First-principles data

With r2SCAN+rVV10, we obtain for t-HfO2:Co (P42/nmc) with 3.12% Co on the cation sublattice and 1.56% charge-compensating V_O on the O sublattice (0 GPa, Hf31CoO63 quasirandom supercell, single configuration) (remark: the cell is held, and may deform if free) a mean Born effective charge of Co of 2.29 e, a mean Born effective charge of Hf of 5.23 e and a mean Born effective charge of O of -2.61 e.